Calculated properties

compound	space group	case	method	remark	result
Ge	-	point defect Oᵢ, at the measured lattice, charge 0	r2SCAN	such values missed their lab check; one k-point can split like atoms by about 0.3 eV	initial-state Ge 2p binding-energy shift from the perfect crystal (one atom 4.5 Å from the defect's centre) 0.04 eV; initial-state Ge 2p binding-energy shift from the perfect crystal (mean over 2 atoms 5.0 Å from the defect's centre) -0.14 eV
zinc-blende SiGe	F-43m	interstitial Si, an ordered alloy, charge +2	r2SCAN	such values missed their lab check; one k-point can split like atoms by about 0.3 eV	initial-state Ge 2p binding-energy shift from the perfect crystal (mean over 6 atoms 2.9 Å from the defect's centre) 0.85 eV